DFT results

| Formula | Symmetry | System | Functional | Remark | Result |
|---|---|---|---|---|---|
| boron nitride (BN) | F-43m, no. 216 | S substitutional on N complexed with a S substitutional on N, charge 0, atom: B with 2 N at 1.49 to 1.51 Å, 1 B at 1.64 Å and 2 S at 1.73 to 2.23 Å, 1.7 Å from the defect | PBEsol ΔSCF on r2SCAN geometries | such values missed their lab check, which had only other elements | core-level B 1s binding-energy shift (relative to the perfect crystal) -2.37 eV |
| clean monoclinic HfO$_2$(001) slab | - | B atom (in BH2; bonded to 2 H, and to O of the surface) of reacted B2H6 (split into BH2 (on Hf and O) and BH4 (on Hf)), adsorbed at a surface density of 0.95 × 10¹⁴ per cm² | r2SCAN ΔSCF on r2SCAN+rVV10 geometries | not checked against measurements; the surface is metastable, as it has a lower form; other products may be lower | core-level B 1s binding-energy shift (relative to B bonded to 4 H and B in gaseous B2H6) -0.03 eV; initial-state part of the B 1s shift (relative to B bonded to 4 H and B in gaseous B2H6) 1.27 eV; final-state (screening) part of the B 1s shift (relative to B bonded to 4 H and B in gaseous B2H6) -1.30 eV |
| clean Ta(110) surface | - | B atom (in BCl; bonded to Cl, and to 4 Ta of the surface) of reacted BCl3 (split into BCl (on Ta) and 2 × Cl (on Ta)), adsorbed at a surface density of 0.81 × 10¹⁴ per cm² | RPBE ΔSCF on r2SCAN+rVV10 geometries | not checked against measurements; other products may be lower | core-level B 1s binding-energy shift (relative to B bonded to 3 Cl in gaseous BCl3, after adding the adsorbate-free surface's work function) -6.87 eV |
| 4H-silicon carbide | - | B substitutional on C complexed with a Cl substitutional on C, 4H polytype, charge -2, on the C site with 4 Si at 1.88 to 1.90 Å and the C site with 4 Si at 1.89 Å, atom: B with 4 Si at 1.86 to 1.92 Å, part of the defect | HSE06 ΔSCF on r2SCAN geometries | such values missed their lab check, which had only other elements | core-level B 1s binding-energy shift (relative to B on Si's site at charge -1) -3.84 eV |